Calculated properties

## ordered Cd0.5Hg0.5Se in I-42d
DFT-LDA results
atomic volume: 27.4 Å³/atom